Calculated properties

Crystal, Space group, Theory, Result
tetragonal Al1 Au1 Pt2, P4/nmm, r2SCAN, D_calc 16.65 g/cm³; crystal binding energy relative to isolated atoms 5.25 eV atom⁻¹; density of states at the Fermi level 0.27 per eV per atom
orthorhombic Hf2 N5 Y1 Zr1, Cmcm, r2SCAN, heat of formation -1.93 eV atom⁻¹
monoclinic Ca4 Ge1 Hf1 O8, P21/m, r2SCAN, heat of formation -3.11 eV atom⁻¹
TiSnO3, R-3, HSE06, volume per atom 17.3 Å³ per atom